First-principles data

Task: estimate the r²SCAN result for Hf3TiC3N (Pm-3m).
Answer: volume 11.7 Å^3/atom